MgZn₃Si₂O₈ in C2, neutral zinc monovacancy (V_Zn) (site 2 of 2), 28-atom cell by LDA -> net spin moment of the cell 2 μB, largest spin moment on one atom 0.291 μB
triclinic copper tungstate, substitutional bismuth on the tungsten site (Bi_W), 1 in 4 by r²SCAN (remark: not the ground state) -> net spin moment of the cell 5 μB, largest spin moment on one atom 0.901 μB
Mg3Cd2HgS6 in Cm, neutral Mg vacancy (site 2 of 3), 36-atom cell by r2SCAN+rVV10 -> net spin moment of the cell 2 μB, largest spin moment on one atom 0.278 μB
kagome-staircase nickel orthovanadate, substitutional antimony on the nickel site (Sb_Ni) (site 1 of 2), 1 in 6 by rMS-RPBEl (remark: doubtful: the moment doesn't fit the electron count, so bands are partly filled on this k-mesh) -> net spin moment of the cell 12.17 μB, largest spin moment on one atom 1.595 μB
SiGe₂N₄ in P2₁/m, substitutional gallium on the germanium site (Ga_Ge) (site 2 of 2), 1 in 8 by LDA (remark: doubtful: the moment doesn't fit the electron count, so bands are partly filled on this k-mesh) -> net spin moment of the cell 0.852 μB, largest spin moment on one atom 0.088 μB
tin disulfide in Fd-3m, substitutional molybdenum on the tin site (Mo_Sn), 1 in 16 by mBJ -> net spin moment of the cell 2 μB, largest spin moment on one atom 1.634 μB
hexagonal cadmium telluride, substitutional gallium on the cadmium site (Ga_Cd), 1 in 18 by r²SCAN (remark: doubtful) -> net spin moment of the cell 0.500 μB, largest spin moment on one atom 0.122 μB
ilmenite-type calcium stannate, substitutional cadmium on the tin site (Cd_Sn), 1 in 6 by r2SCAN+rVV10 -> net spin moment of the cell 2 μB, largest spin moment on one atom 0.286 μB
NaCrSi2O6 in C2/c, neutral Na vacancy, 40-atom cell by GGA-PBEsol -> net spin moment of the cell 11 μB, largest spin moment on one atom 2.378 μB
KRhTe₂ in R3m, substitutional manganese on the rhodium site (Mn_Rh), 1 in 7 by r²SCAN -> net spin moment of the cell 4 μB, largest spin moment on one atom 4.204 μB
MnFe₃PdNi in Pm, substitutional cobalt on the palladium site (Co_Pd), 1 in 6 by r²SCAN (remark: doubtful: a reported test of magnetic order or of stability may not show what is said of it) -> net spin moment of the cell 82.77 μB, largest spin moment on one atom 3.652 μB
Sr₃In₂As₄ in C2/m, neutral strontium monovacancy (V_Sr) (5-fold site), 27-atom cell by GGA-PBEsol (remark: doubtful) -> net spin moment of the cell 0.203 μB, largest spin moment on one atom 0.037 μB
In₆GaPAs₆ in Cm, substitutional tin on the arsenic site (Sn_As) (site 2 of 6), 1 in 18 by HSE (remark: doubtful) -> net spin moment of the cell 0.000 μB, largest spin moment on one atom 0.000 μB
wurtzite boron phosphide, neutral boron monovacancy (V_B), 36-atom cell by AM05 (remark: doubtful: the moment doesn't fit the electron count, so bands are partly filled on this k-mesh) -> net spin moment of the cell 0.617 μB, largest spin moment on one atom 0.120 μB
Mg6IrBi2 in P31m, Mn substituting for Ir, 1 in 6 by GGA-PBEsol (remark: doubtful) -> net spin moment of the cell 2.474 μB
geikielite (MgTiO3) in R-3, Rh substituting for Ti, 1 in 8 by GGA-PBEsol -> net spin moment of the cell 1 μB, largest spin moment on one atom 0.522 μB
FeAl in Pm-3m, Cu substituting for Al, 1 in 16 by EV93 (remark: doubtful) -> net spin moment of the cell 10.94 μB
Rb₂KNbO₄ in I-42m, neutral hydrogen interstitial defect (Hᵢ), 32-atom cell by GGA-PBEsol (remark: doubtful) -> net spin moment of the cell 0.185 μB, largest spin moment on one atom 0.006 μB
La₃MoO₆ in R-3, neutral molybdenum monovacancy (V_Mo) (site 1 of 2), 40-atom cell by HSE (remark: not the ground state; doubtful: two programs disagree under PBEsol) -> net spin moment of the cell 6 μB
Zn7S2Te5 in R3m, neutral Zn vacancy (site 6 of 7), 42-atom cell by BEEF-vdW (remark: doubtful) -> net spin moment of the cell 0.359 μB, largest spin moment on one atom 0.058 μB
MgZrRuRh in F-43m, substitutional iron on the rhodium site (Fe_Rh), 1 in 8 by r²SCAN (remark: doubtful) -> net spin moment of the cell 3.038 μB
Mg₃Cd₃S₅Te in Cm, substitutional phosphorus on the sulfur site (P_S) (site 3 of 5), 1 in 15 by GGA-PBEsol (remark: doubtful) -> net spin moment of the cell 0.000 μB, largest spin moment on one atom 0.075 μB
HP-bismuth oxide, substitutional palladium on the bismuth site (Pd_Bi) (5-fold site), 12.5% Pd by GGA-PBEsol -> net spin moment of the cell 1 μB, largest spin moment on one atom 0.436 μB
Mg₂FeTaO₆ in R3, neutral tantalum monovacancy (V_Ta), 40-atom cell by GGA-PBEsol (remark: not the ground state) -> net spin moment of the cell 15 μB, largest spin moment on one atom 3.799 μB